When KGaTe2 [I4/mcm, tetragonal] is calculated with HSE06, the calculated bandgap energy is 1.47 eV.

When wurtzite CdS [P63mc] is calculated with PBEsol, the lowest zone-center optical phonon frequency (negative if imaginary) is 41.83 cm-1.

When TiAl2 [Cmmm, orthorhombic] is calculated with PBEsol, the intrinsic resistivity at 300 K is 18.2 μΩ-cm.

We ran PBEsol on Ti3Ir2Pd [P4/mmm, tetragonal] and found that its average DOS within approximately ±0.2 eV of the Fermi level is 1.097 states/eV per atom, its Hill shear modulus is 74.11 GPa, its Young's modulus E in the Hill approximation is 199.6 GPa, its elastic constant C11 is 327.8 GPa, its elastic constant C12 is 149.0 GPa and its elastic constant C13 is 172.2 GPa.